## In5Sb3Te3 [Pmm2]
DFT (r2SCAN) results
remark: doubtful: the gap is so narrow that the bands may be inverted
hole eff. mass (directional harmonic avg.): 0.370 m_0